Relaxed structures from a DFT study of an ordered monolayer of the thiol C18H38S (R-SH → RS* + H*, R = octadecyl, H* on a surface anion) on bare hexagonal La2O3(0001)

They can include metastable forms, forms that only their symmetry keeps from distorting, and reference structures, such as a clean host or a free molecule. Many lattices were held, and may come from another functional. Learned potentials proposed many of the starting structures, and made any amorphous part.

A slab (36 C, 76 H, 12 La, 18 O and 2 S atoms), relaxed in rev-vdW-DF2 with the first 15 atoms held:
144
Lattice="-5.893 -3.4023 0 0 -6.8046 0 0 0 54" pbc="T T F"
O -1.966 -5.671 1
O -3.93 -2.269 1
O -0.001 -2.269 1
La -3.93 -4.537 1.603
La -0.001 -4.537 1.603
La -1.965 -1.135 1.603
O -3.931 -6.804 3.106
O -0.002 -6.804 3.106
O -1.966 -3.402 3.106
La -1.969 -5.674 4.585
La -3.933 -2.271 4.585
La -0.005 -2.271 4.585
O -3.933 -4.539 5.241
O -0.004 -4.539 5.241
O -1.968 -1.137 5.241
O -0.068 -2.316 7.042
O -3.928 -8.98 7.059
O -1.924 -5.705 7.078
La -3.92 -4.552 7.688
La -1.946 -1.147 7.717
La -0.011 -4.549 7.752
O -5.602 -3.473 8.939
O -4.127 -6.392 9.421
O -2.383 -3.456 9.372
H -0.399 -6.887 9.655
O -1.784 -7.619 10.343
O -0.194 -4.748 10.465
La -3.887 -8.828 10.685
La -0.166 -2.449 10.85
La -2.32 -5.437 10.925
O -4.559 -4.124 11.623
H -4.295 -4.234 12.562
S -3.999 -6.842 12.86
S -1.93 -3.255 13.074
H -0.14 -5.237 14.167
H -4.506 -2.737 14.173
C -4.28 -7.431 14.547
C -5.059 -8.731 14.68
C -1.928 -3.334 14.921
H -3.29 -7.532 15.019
H -4.802 -6.624 15.084
H -2.196 -5.464 15.059
H -3.693 -4.557 15.093
H -0.879 -3.325 15.25
H -2.384 -2.404 15.292
C -2.659 -4.554 15.478
H -5.516 -4.388 16.028
H -1.122 -6.875 16.065
C -5.234 -9.045 16.164
C -0.108 -0.113 16.502
H -4.234 -9.092 16.635
H -5.732 -8.186 16.653
C -2.679 -4.632 17.017
H -2.971 -6.772 17.119
H -4.461 -5.849 17.153
H -1.646 -4.638 17.405
H -3.137 -3.717 17.432
C -3.429 -5.862 17.544
H -0.49 -2.462 18.001
H -1.982 -1.539 18.042
C -0.195 -0.317 18.014
H -5.066 -3.748 18.432
H -0.664 -6.23 18.47
C -0.956 -1.566 18.451
H -3.785 -8.152 19.053
H -5.273 -7.227 19.099
C -3.484 -6.007 19.068
C -4.249 -7.26 19.512
H -2.459 -6.035 19.48
H -3.95 -5.111 19.516
H -1.319 -3.863 19.986
H -2.803 -2.931 20.035
C -1.012 -1.723 19.972
H -1.469 -7.625 20.416
H -5.876 -5.153 20.374
C -1.774 -2.962 20.436
C -4.324 -7.455 21.029
H -0.229 -5.263 21.039
H -4.639 -2.795 20.981
C -5.098 -8.71 21.45
H -3.302 -7.498 21.446
H -4.787 -6.565 21.494
H -2.139 -5.258 21.957
H -3.619 -4.32 22.016
C -1.822 -3.119 21.956
C -2.59 -4.359 22.414
H -0.793 -3.155 22.355
H -2.274 -2.217 22.407
H -5.492 -4.249 22.928
C -5.167 -8.911 22.966
H -1.077 -6.71 22.991
H -4.142 -8.959 23.376
H -5.62 -8.019 23.434
C -0.051 -6.758 23.396
H -2.96 -6.67 23.915
C -2.639 -4.53 23.933
H -4.439 -5.729 23.976
H -1.61 -4.573 24.333
C -3.41 -5.773 24.377
H -3.089 -3.632 24.393
H -0.434 -2.288 24.896
C -0.11 -0.146 24.914
H -1.912 -1.347 24.957
H -4.975 -3.594 25.317
H -0.56 -6.054 25.379
C -0.884 -1.391 25.358
H -3.786 -8.096 25.866
H -5.265 -7.154 25.926
C -3.464 -5.955 25.894
C -4.238 -7.2 26.33
H -2.437 -6.001 26.297
H -3.915 -5.06 26.359
H -1.258 -3.711 26.884
H -2.736 -2.771 26.943
C -0.936 -1.569 26.879
H -1.384 -7.474 27.337
H -5.799 -5.012 27.277
C -1.707 -2.811 27.34
C -4.295 -7.386 27.845
H -4.61 -2.723 27.82
H -0.199 -5.188 27.875
H -3.268 -7.429 28.249
C -5.065 -8.631 28.28
H -4.748 -6.491 28.309
H -2.058 -5.123 28.886
H -3.543 -4.194 28.927
C -1.753 -2.979 28.863
C -2.516 -4.222 29.332
H -0.723 -3.012 29.259
H -2.206 -2.079 29.317
C -5.125 -8.814 29.797
H -5.428 -4.168 29.793
H -1.032 -6.639 29.851
C -5.888 -10.068 30.216
H -4.1 -8.847 30.2
H -5.588 -7.923 30.254
H -2.867 -6.55 30.935
C -2.574 -4.381 30.856
H -4.375 -5.62 30.98
H -0.028 -6.784 31.312
C -3.329 -5.629 31.322
H -1.546 -4.405 31.26
H -3.044 -3.484 31.299
H -3.34 -5.701 32.421

A slab (36 C, 76 H, 12 La, 18 O and 2 S atoms), relaxed in rev-vdW-DF2 with the first 15 atoms held:
144
Lattice="-5.893 -3.4023 0 0 -6.8046 0 0 0 54" pbc="T T F"
O -1.966 -5.671 1
O -3.93 -2.269 1
O -0.001 -2.269 1
La -3.93 -4.537 1.603
La -0.001 -4.537 1.603
La -1.965 -1.135 1.603
O -3.931 -6.804 3.106
O -0.002 -6.804 3.106
O -1.966 -3.402 3.106
La -1.969 -5.674 4.585
La -3.933 -2.271 4.585
La -0.005 -2.271 4.585
O -3.933 -4.539 5.241
O -0.004 -4.539 5.241
O -1.968 -1.137 5.241
O -1.897 -5.617 7.094
O -3.918 -2.352 7.084
O -0.078 -2.234 7.094
La -5.779 -7.897 7.732
La -2.063 -7.874 7.732
La -3.942 -4.652 7.734
O -3.929 -6.798 8.671
O -0.15 -4.796 10.178
O -3.935 -4.283 10.203
O -1.763 -1.316 10.176
La -3.899 -6.793 10.937
La -1.88 -3.504 11.218
La -0.037 -0.109 11.418
O -5.743 -5.923 12.185
O -2.12 -5.698 12.242
S -3.813 -8.951 12.928
H -0.009 -2.184 13.124
H -2.039 -5.969 13.199
S -0.793 -0.596 14.299
H -1.988 -3.448 14.749
H -3.527 -4.324 14.831
C -3.724 -2.184 14.755
H -4.763 -8.955 15.115
H -3.179 -8.078 15.05
C -2.991 -3.439 15.218
H -4.59 -5.726 15.774
H -0.269 -3.107 15.858
C -0.36 -0.951 16.036
C -5.563 -5.693 16.293
H -5.636 -3.531 16.432
H -1.307 -0.917 16.601
H -1.136 -4.87 16.726
C -2.838 -3.533 16.739
H -2.682 -5.689 16.79
H -2.28 -2.656 17.109
C -2.137 -4.817 17.192
H -3.83 -3.469 17.221
H -5.223 -8.084 17.745
H -3.671 -7.264 17.693
C -5.372 -5.923 17.796
C -4.668 -7.228 18.168
H -4.81 -5.074 18.225
H -0.467 -2.487 18.292
H -0.303 -6.27 18.727
C -2.011 -4.942 18.714
H -1.848 -7.098 18.766
H -1.47 -4.066 19.113
C -1.312 -6.223 19.174
H -3.016 -4.89 19.172
C -4.527 -7.403 19.682
H -4.341 -2.756 19.682
H -2.804 -1.912 19.658
C -3.813 -8.688 20.107
H -5.529 -7.372 20.146
H -3.991 -6.532 20.1
C -1.199 -6.369 20.693
H -5.358 -4.263 20.68
H -0.994 -1.719 20.689
H -2.207 -6.345 21.143
H -0.675 -5.492 21.112
C -0.477 -0.844 21.123
C -3.703 -8.846 21.625
H -3.475 -4.194 21.627
H -1.956 -3.319 21.633
H -3.193 -7.963 22.05
H -4.715 -8.833 22.068
C -2.973 -3.312 22.064
H -4.504 -5.681 22.628
H -0.122 -3.168 22.608
C -0.371 -1.018 22.638
C -5.522 -5.69 23.058
H -5.763 -3.539 23.077
H -1.384 -1.022 23.081
H -2.617 -5.626 23.574
H -1.114 -4.725 23.601
C -2.883 -3.478 23.583
C -2.135 -4.739 24.023
H -3.901 -3.488 24.012
H -2.396 -2.589 24.022
H -5.151 -8.024 24.536
H -3.653 -7.112 24.573
C -5.431 -5.877 24.573
C -4.674 -7.138 24.993
H -4.95 -4.991 25.026
H -0.556 -2.498 25.002
H -1.768 -7.061 25.527
C -2.058 -4.915 25.542
H -0.275 -6.143 25.57
C -1.299 -6.17 25.982
H -3.08 -4.939 25.96
H -1.585 -4.023 25.991
C -4.596 -7.328 26.509
H -4.299 -2.668 26.472
H -2.809 -1.745 26.517
C -3.832 -8.583 26.932
H -5.617 -7.361 26.928
H -4.126 -6.439 26.967
C -1.233 -6.348 27.502
H -5.337 -4.165 27.542
H -0.933 -1.688 27.496
H -2.258 -6.378 27.911
H -0.77 -5.453 27.956
C -0.47 -0.793 27.951
C -3.762 -8.771 28.447
H -3.461 -4.111 28.418
H -1.972 -3.185 28.462
H -4.785 -8.808 28.861
H -3.297 -7.881 28.907
C -2.996 -3.218 28.875
H -4.515 -5.594 29.513
H -0.111 -3.114 29.477
C -0.408 -0.968 29.472
C -5.539 -5.62 29.925
H -5.838 -3.475 29.925
H -1.434 -0.998 29.879
H -2.633 -5.563 30.385
H -1.132 -4.638 30.436
C -2.927 -3.403 30.391
C -2.167 -4.66 30.806
H -3.95 -3.433 30.801
H -2.458 -2.515 30.847
C -5.471 -5.789 31.448
H -5.183 -7.959 31.504
H -3.672 -7.033 31.553
C -4.717 -7.043 31.899
H -4.995 -4.897 31.893
H -2.13 -4.779 31.901
H -0.603 -2.411 31.858
H -4.702 -7.126 32.997

A slab (36 C, 76 H, 12 La, 18 O and 2 S atoms), relaxed in rev-vdW-DF2 with the first 15 atoms held:
144
Lattice="-5.893 -3.4023 0 0 -6.8046 0 0 0 54" pbc="T T F"
O -1.966 -5.671 1
O -3.93 -2.269 1
O -0.001 -2.269 1
La -3.93 -4.537 1.603
La -0.001 -4.537 1.603
La -1.965 -1.135 1.603
O -3.931 -6.804 3.106
O -0.002 -6.804 3.106
O -1.966 -3.402 3.106
La -1.969 -5.674 4.585
La -3.933 -2.271 4.585
La -0.005 -2.271 4.585
O -3.933 -4.539 5.241
O -0.004 -4.539 5.241
O -1.968 -1.137 5.241
O -3.921 -9.002 7.045
O -1.914 -5.694 7.07
O -0.098 -2.325 7.071
La -5.868 -7.961 7.713
La -3.915 -4.553 7.691
La -1.973 -7.912 7.755
O -5.67 -3.619 8.958
O -4.102 -6.458 9.321
O -2.46 -3.505 9.466
H -0.152 -6.422 9.661
O -1.908 -7.68 10.422
O -0.224 -4.892 10.384
La -0.19 -2.453 10.635
La -3.877 -8.875 10.843
La -2.373 -5.514 10.966
O -4.577 -4.289 11.675
H -4.52 -4.459 12.64
S -1.909 -3.172 12.81
S -4.23 -6.914 13.155
H -0.108 -5.072 13.648
H -4.406 -9.292 13.684
C -4.959 -8.391 14.009
C -1.685 -2.73 14.562
H -2.148 -1.741 14.72
H -0.602 -2.638 14.751
H -1.896 -4.794 15.061
H -3.393 -3.913 15.064
C -2.337 -3.834 15.375
C -4.949 -8.352 15.546
H -0.804 -6.221 15.779
H -5.185 -3.7 15.772
H -3.908 -8.3 15.91
H -5.436 -7.427 15.897
C -5.658 -9.58 16.153
C -2.279 -3.737 16.894
H -2.524 -5.866 17.055
H -4.027 -4.976 17.078
H -1.232 -3.697 17.245
H -2.751 -2.803 17.25
C -2.995 -4.957 17.47
C -5.679 -9.631 17.69
H -1.551 -7.475 17.842
H -0.05 -1.571 17.814
H -0.262 -5.315 18.087
H -4.645 -2.811 18.078
C -0.518 -0.661 18.232
H -3.311 -7.209 18.968
H -4.809 -6.301 19.009
C -3.038 -5.068 18.987
C -3.787 -6.324 19.427
H -2.011 -5.078 19.395
H -3.516 -4.171 19.42
H -0.841 -2.919 19.818
C -0.556 -0.773 19.763
H -2.335 -2.004 19.864
H -1.025 -6.674 20.19
H -5.419 -4.183 20.161
C -1.303 -2.017 20.26
H -4.16 -8.657 20.87
H -5.649 -7.732 20.928
C -3.862 -6.516 20.938
C -4.627 -7.774 21.344
H -2.84 -6.551 21.356
H -4.332 -5.628 21.4
H -1.658 -4.313 21.799
C -1.349 -2.17 21.786
H -3.142 -3.382 21.859
H -0.32 -2.199 22.185
H -1.806 -1.269 22.234
C -2.111 -3.414 22.255
H -5.01 -3.316 22.796
C -4.697 -7.98 22.855
H -0.6 -5.783 22.861
C -5.467 -9.232 23.269
H -3.673 -8.023 23.266
H -5.157 -7.091 23.324
H -2.474 -5.732 23.767
H -3.955 -4.796 23.831
C -2.159 -3.589 23.777
C -2.926 -4.835 24.229
H -1.13 -3.628 24.175
H -2.611 -2.692 24.238
H -5.841 -4.768 24.745
C -5.527 -9.431 24.783
H -1.43 -7.234 24.808
H -4.5 -2.67 25.187
C -0.403 -0.473 25.212
H -0.088 -5.137 25.252
H -3.29 -7.163 25.729
C -2.977 -5.02 25.749
H -4.772 -6.229 25.791
H -1.948 -5.06 26.149
C -3.744 -6.268 26.192
H -3.431 -4.126 26.213
H -0.765 -2.803 26.705
C -0.458 -0.661 26.728
H -2.25 -1.872 26.761
H -5.322 -4.102 27.13
H -0.913 -6.572 27.192
C -1.223 -1.909 27.167
H -4.101 -8.599 27.688
H -5.589 -7.673 27.737
C -3.8 -6.456 27.711
C -4.564 -7.708 28.148
H -2.773 -6.492 28.114
H -4.259 -5.564 28.174
H -1.575 -4.239 28.665
H -3.066 -3.318 28.706
C -1.282 -2.095 28.685
C -2.043 -3.348 29.12
H -0.255 -2.129 29.09
H -1.745 -1.204 29.146
H -0.514 -5.731 29.649
H -4.911 -3.238 29.627
C -4.633 -7.9 29.666
C -5.393 -9.161 30.084
H -3.611 -7.93 30.082
H -5.106 -7.015 30.129
C -2.112 -3.527 30.638
H -2.374 -5.697 30.683
H -3.895 -4.79 30.715
H -1.087 -3.539 31.047
C -2.856 -4.789 31.077
H -2.591 -2.639 31.086
C -5.491 -9.36 31.597
H -0.152 -6.878 31.846
H -0.119 -5.117 32.081
H -4.495 -2.632 32.059
H -2.887 -4.88 32.175

A slab (36 C, 76 H, 12 La, 18 O and 2 S atoms), relaxed in rev-vdW-DF2 with the first 15 atoms held:
144
Lattice="-5.893 -3.4023 0 0 -6.8046 0 0 0 54" pbc="T T F"
O -1.966 -5.671 1
O -3.93 -2.269 1
O -0.001 -2.269 1
La -3.93 -4.537 1.603
La -0.001 -4.537 1.603
La -1.965 -1.135 1.603
O -3.931 -6.804 3.106
O -0.002 -6.804 3.106
O -1.966 -3.402 3.106
La -1.969 -5.674 4.585
La -3.933 -2.271 4.585
La -0.005 -2.271 4.585
O -3.933 -4.539 5.241
O -0.004 -4.539 5.241
O -1.968 -1.137 5.241
O -5.887 -5.718 7.076
O -1.965 -5.543 7.096
O -3.952 -2.339 7.077
La -5.825 -7.958 7.737
La -1.972 -7.842 7.694
La -3.987 -4.587 7.76
O -3.77 -7.018 9.211
O -0.238 -0.203 9.372
O -2.013 -2.502 9.546
H -1.748 -3.431 9.783
O -3.663 -4.504 10.248
O -0.423 -4.42 10.218
La -4.183 -9.03 10.695
La -5.69 -5.613 10.814
La -2.035 -5.918 10.921
O -3.974 -6.927 12.13
S -2.054 -3.106 12.588
S -5.877 -10.12 12.984
H -4.04 -7.122 13.084
H -5.656 -5.507 13.99
H -4.111 -4.624 13.97
C -5.187 -4.528 14.192
C -2.328 -2.644 14.327
H -3.414 -2.542 14.491
H -1.881 -1.65 14.495
H -2.174 -4.68 15.017
H -0.657 -3.815 15.026
C -1.733 -3.693 15.256
C -5.401 -4.148 15.662
H -4.951 -3.158 15.861
H -0.589 -0.627 15.863
H -5.244 -6.188 16.372
H -3.724 -5.314 16.382
C -4.8 -5.204 16.602
C -1.919 -3.385 16.737
H -2.993 -3.279 16.968
H -1.468 -2.408 16.979
H -1.756 -5.449 17.358
H -0.231 -4.578 17.371
C -1.306 -4.47 17.617
C -4.976 -4.917 18.099
H -4.525 -3.937 18.349
H -0.16 -1.409 18.337
H -4.809 -6.982 18.723
H -3.288 -6.113 18.736
C -4.359 -6.009 18.983
C -1.464 -4.218 19.112
H -2.534 -4.117 19.361
H -1.011 -3.247 19.375
H -5.662 -8.826 19.702
H -1.295 -6.295 19.688
C -0.842 -5.322 19.961
C -4.505 -5.777 20.492
H -5.576 -5.678 20.752
H -4.049 -4.806 20.765
H -4.33 -7.86 21.054
H -2.808 -6.992 21.066
C -3.875 -6.894 21.332
C -0.984 -5.096 21.462
H -2.052 -5 21.722
H -0.53 -4.128 21.736
H -5.176 -9.711 22.018
H -0.808 -7.182 22.007
C -0.353 -6.212 22.289
C -3.999 -6.696 22.846
H -5.068 -6.602 23.122
H -3.541 -5.729 23.133
H -3.818 -8.788 23.375
H -2.296 -7.919 23.383
C -3.36 -7.826 23.661
C -0.48 -6.009 23.796
H -1.546 -5.918 24.068
H -0.026 -5.044 24.078
H -4.665 -3.824 24.324
H -0.295 -1.297 24.316
C -5.732 -3.732 24.605
C -3.472 -7.642 25.177
H -4.539 -7.55 25.461
H -3.014 -6.677 25.467
H -3.286 -2.932 25.696
H -1.764 -2.061 25.702
C -2.828 -1.969 25.983
C -5.848 -3.543 26.115
H -5.392 -9.384 26.401
H -1.019 -6.856 26.394
H -5.66 -5.639 26.627
H -4.136 -4.763 26.632
C -5.203 -4.672 26.917
C -2.939 -1.784 27.498
H -4.006 -8.497 27.781
H -2.483 -7.622 27.787
H -2.751 -3.876 28.024
H -1.23 -3.003 28.028
C -2.294 -2.912 28.306
C -5.314 -4.487 28.429
H -4.858 -3.523 28.715
H -0.485 -0.995 28.71
H -5.125 -6.582 28.944
H -3.601 -5.706 28.948
C -4.668 -5.615 29.231
C -2.41 -2.719 29.82
H -3.477 -2.626 30.099
H -1.954 -1.751 30.103
H -2.223 -4.807 30.36
H -0.703 -3.934 30.362
C -1.767 -3.841 30.637
C -4.783 -5.423 30.742
H -5.847 -5.332 31.019
H -4.328 -4.457 31.022
H -4.595 -7.513 31.286
H -3.071 -6.637 31.286
C -4.14 -6.542 31.561
C -1.888 -3.635 32.148
H -2.956 -3.542 32.423
H -1.435 -2.664 32.425
H -1.697 -5.717 32.693
H -0.181 -4.838 32.697
C -1.244 -4.752 32.972
C -4.264 -6.326 33.07
H -5.329 -6.229 33.334
H -3.812 -5.356 33.333
H -4.089 -8.413 33.692
H -2.549 -7.533 33.683
C -3.625 -7.435 33.904
C -1.37 -4.542 34.481
H -2.427 -4.487 34.792
H -0.89 -3.6 34.796
H -3.729 -7.243 34.983
H -0.898 -5.362 35.045

A slab (36 C, 76 H, 16 La, 24 O and 2 S atoms), relaxed in rev-vdW-DF2 with the first 20 atoms held:
154
Lattice="3.9286 6.8046 0 -3.9286 6.8046 0 0 0 54" pbc="T T F"
O -0.001 4.536 1
O -1.966 7.938 1
O 1.963 7.938 1
O -0.001 11.341 1
La -0.001 2.267 1.603
La -1.965 5.67 1.603
La 1.963 5.67 1.603
La -0.001 9.072 1.603
O 1.962 3.402 3.106
O -0.002 6.805 3.106
O 3.926 6.805 3.106
O 1.962 10.207 3.106
La -0.005 4.533 4.585
La -1.969 7.936 4.585
La 1.96 7.936 4.585
La -0.005 11.338 4.585
O -0.004 2.265 5.241
O -1.969 5.668 5.241
O 1.96 5.668 5.241
O -0.004 9.07 5.241
O 0.016 4.544 6.959
O -1.948 7.946 6.958
O 1.921 7.914 7.276
O -0.043 11.317 7.274
La 0.045 2.293 7.725
La -1.92 5.695 7.725
La 1.878 5.622 7.756
La -0.087 9.025 7.756
O 1.618 3.222 9.277
O -0.348 6.623 9.279
O -1.499 3.633 9.39
O -3.464 7.037 9.39
O 2.106 5.8 10.246
O 0.142 9.202 10.245
La 2.084 8.048 10.594
La 0.118 11.45 10.594
La 0.166 4.598 10.768
La -1.798 8 10.768
O -0.067 2.188 11.822
O -2.031 5.59 11.822
H 0.344 2.441 12.679
H -1.62 5.842 12.68
S 0.468 7.018 12.853
S -1.497 10.42 12.852
H 3.562 6.292 13.747
H 1.595 9.696 13.748
H 2.646 8.378 14.301
H 0.682 11.777 14.301
C 2.497 4.545 14.433
C 0.534 7.947 14.434
H 1.545 5.089 14.537
H -0.419 8.489 14.54
C 1.707 8.915 14.526
C -0.256 12.315 14.525
H 0.599 7.2 15.244
H -1.369 10.603 15.243
H -0.986 4.516 15.327
H -2.947 7.915 15.327
H 0.008 3.143 15.826
H -1.955 6.542 15.827
C 1.806 9.563 15.908
C -0.157 12.963 15.907
C -0.922 3.693 16.068
H 2.84 6.713 16.128
C -2.885 7.092 16.068
H 0.874 10.116 16.129
H 1.871 8.767 16.675
H -0.093 12.166 16.674
H 0.342 6.022 16.972
H -1.621 9.421 16.972
C -0.821 4.272 17.48
H 1.315 4.635 17.464
C -2.787 7.671 17.479
H -0.65 8.033 17.469
H 0.213 1.421 17.713
H -1.75 4.826 17.716
C 0.384 5.185 17.696
C -1.582 8.585 17.698
H -0.78 3.438 18.209
H -2.747 6.838 18.209
H 1.557 7.546 18.607
H -0.41 10.947 18.608
C 0.465 5.75 19.115
H 2.587 6.191 19.076
C -1.503 9.151 19.116
H 0.619 9.591 19.078
C 1.639 6.706 19.325
C -0.328 10.107 19.326
H 1.48 2.87 19.355
H -0.48 6.273 19.356
H 0.539 4.914 19.838
H -1.43 8.316 19.84
H -1.175 2.29 20.243
H -3.147 5.694 20.243
H -0.103 0.96 20.69
H -2.071 4.365 20.685
C 1.719 7.263 20.746
C -0.248 10.664 20.747
H 0.76 7.754 21.002
C 2.866 8.251 20.952
H -1.207 11.155 21.003
C 0.899 11.654 20.951
H 1.826 6.424 21.462
H -0.138 9.825 21.463
H 0.019 3.845 21.885
H -1.948 7.248 21.883
H 1.114 2.527 22.313
H -0.851 5.931 22.311
C -0.983 1.993 22.378
C -2.948 5.394 22.377
C 0.15 2.997 22.586
C -1.816 6.4 22.584
H 1.981 9.272 22.643
H 0.016 12.672 22.645
H 3.07 7.954 23.085
H 1.108 11.355 23.083
H 1.222 5.391 23.533
H -0.749 8.797 23.532
C 0.229 3.531 24.016
H 2.323 4.077 23.958
C -1.736 6.933 24.014
H 0.356 7.485 23.951
C 1.356 4.541 24.231
C -0.611 7.946 24.228
H -0.738 3.997 24.287
H -2.704 7.397 24.286
H 0.361 2.682 24.715
H -1.602 6.085 24.713
H 2.396 6.948 25.181
H 0.43 10.351 25.181
H 1.554 9.051 25.581
H -0.409 12.453 25.582
C 1.433 5.073 25.662
C -0.532 8.475 25.661
H 0.463 5.529 25.937
C 2.55 6.096 25.872
H -1.502 8.929 25.938
C 0.584 9.498 25.871
H 1.576 4.226 26.362
H -0.388 7.626 26.358
H -0.348 1.72 26.81
H -2.314 5.121 26.813
H -1.165 3.848 27.275
C 2.639 6.621 27.305
H -3.127 7.252 27.274
C 0.672 10.022 27.305
C -0.194 0.866 27.491
C -2.16 4.266 27.493
H 1.66 7.048 27.592
H -0.306 10.448 27.593
H 2.813 5.775 27.995
H 0.847 9.174 27.994
H -0.175 1.26 28.52
H -2.142 4.658 28.522

A slab (36 C, 76 H, 16 La, 24 O and 2 S atoms), relaxed in rev-vdW-DF2 with the first 20 atoms held:
154
Lattice="-7.8573 0 0 0 -6.8046 0 0 0 54" pbc="T T F"
O -5.894 -5.671 1
O -1.966 -5.671 1
O -3.93 -2.268 1
O -0.001 -2.268 1
La -3.93 -4.537 1.603
La -0.001 -4.537 1.603
La -5.894 -1.135 1.603
La -1.965 -1.135 1.603
O -5.895 -3.402 3.106
O -1.966 -3.402 3.106
O -3.931 0 3.106
O -0.002 0 3.106
La -5.898 -5.674 4.585
La -1.969 -5.674 4.585
La -3.933 -2.271 4.585
La -0.005 -2.271 4.585
O -3.933 -4.539 5.241
O -0.004 -4.539 5.241
O -5.897 -1.137 5.241
O -1.969 -1.137 5.241
O -1.905 -5.629 7.001
O -3.999 -2.227 7.002
O -5.931 -5.727 7.139
O -7.83 -2.325 7.14
La -3.894 -4.52 7.69
La -2.01 -1.118 7.689
La -0.001 -4.566 7.753
La -5.903 -1.164 7.755
O -3.579 -6.634 9.289
O -5.457 -3.595 9.281
O -2.324 -3.234 9.292
O -0.445 -0.194 9.278
O -0.001 -4.363 10.39
O -5.901 -0.96 10.39
La -1.89 -5.682 10.671
La -4.013 -2.28 10.673
La -5.878 -5.49 10.775
La -0.023 -2.088 10.774
O -3.744 -4.616 11.814
O -2.158 -1.213 11.812
H -4.156 -4.392 12.682
H -1.745 -0.989 12.68
H -0.835 -4.284 12.942
H -5.061 -0.878 12.936
S -7.658 -6.487 12.972
S -6.098 -3.081 12.975
H -1.968 -5.514 13.587
C -0.915 -5.169 13.609
H -3.928 -2.107 13.582
C -4.981 -1.761 13.606
H -5.059 -6.009 14.658
H -0.834 -2.616 14.672
C -0.568 -4.722 15.028
C -5.322 -1.31 15.024
H -7.329 -4.622 15.105
H -6.419 -1.211 15.106
H -2.311 -3.426 15.249
H -3.58 -0.011 15.238
C -4.681 -6.769 15.372
C -1.21 -3.379 15.382
H -0.879 -5.505 15.743
H -5.007 -2.089 15.741
H -5.221 -4.222 16.374
H -0.678 -0.834 16.399
C -5.011 -6.324 16.797
C -0.881 -2.94 16.81
H -3.586 -4.691 16.866
H -2.313 -1.313 16.883
H -6.096 -6.471 16.975
H -7.652 -3.081 16.986
C -4.66 -4.865 17.08
C -1.239 -1.484 17.099
H -1.396 -3.602 17.532
H -4.492 -0.176 17.522
H -5.451 -2.372 18.126
H -0.468 -5.801 18.153
H -3.736 -2.661 18.45
H -2.177 -6.097 18.503
C -4.965 -4.441 18.517
C -0.939 -1.069 18.54
C -1.148 -6.384 18.804
H -6.013 -4.711 18.764
C -4.758 -2.949 18.769
H -7.748 -1.337 18.786
H -4.331 -5.025 19.212
H -1.571 -1.66 19.231
H -0.351 -3.932 19.885
H -5.543 -0.489 19.852
H -3.807 -0.716 20.097
H -2.08 -4.163 20.178
C -4.963 -2.541 20.228
C -0.917 -5.986 20.261
C -1.074 -4.488 20.514
C -4.802 -1.039 20.464
H -7.759 -6.305 20.571
H -5.971 -2.859 20.561
H -1.619 -6.545 20.91
H -4.246 -3.092 20.867
H -5.561 -5.391 21.57
H -0.281 -2.046 21.606
H -3.818 -5.601 21.775
H -2.016 -2.253 21.872
C -4.952 -0.633 21.93
C -0.88 -4.093 21.977
C -4.801 -5.935 22.165
C -1.02 -2.592 22.225
H -7.737 -4.429 22.319
H -5.942 -0.965 22.303
H -4.204 -1.177 22.539
H -1.611 -4.64 22.605
H -5.543 -3.493 23.282
H -0.241 -0.154 23.317
H -3.799 -3.693 23.47
C -4.922 -5.535 23.635
H -1.976 -0.357 23.583
C -0.844 -2.198 23.692
C -4.775 -4.033 23.87
C -0.981 -0.696 23.938
H -5.902 -5.875 24.027
H -7.707 -2.539 24.045
H -4.158 -6.077 24.226
H -1.585 -2.742 24.309
H -5.524 -1.593 24.945
H -0.202 -5.061 24.991
H -3.778 -1.775 25.134
H -1.935 -5.258 25.267
C -4.886 -3.62 25.339
C -0.804 -0.292 25.402
C -4.751 -2.112 25.545
C -0.94 -5.591 25.624
H -5.858 -3.963 25.747
H -7.667 -0.628 25.759
H -4.109 -4.144 25.931
H -1.546 -0.827 26.026
H -5.492 -6.455 26.556
H -0.152 -3.139 26.62
H -3.749 -6.635 26.751
H -1.881 -3.321 26.915
C -4.862 -1.666 27.002
C -0.755 -5.16 27.079
C -4.722 -0.152 27.171
C -0.885 -3.648 27.271
H -7.617 -5.489 27.436
H -5.838 -1.992 27.414
H -4.088 -2.179 27.608
H -1.496 -5.68 27.718
C -4.838 -6.487 28.619
H -4.742 -5.392 28.697
C -0.682 -3.197 28.716
H -0.761 -2.102 28.814
H -5.812 -6.772 29.051
H -7.544 -3.494 29.087
H -4.053 -0.136 29.247
H -1.434 -3.651 29.383
